monoclinic IrO₃Sr [C2/c] by r2SCAN => 450 nm reflectance 15 %, 550 nm reflectance 11 %, 633 nm reflectance 14 %, 650 nm reflectance 20 %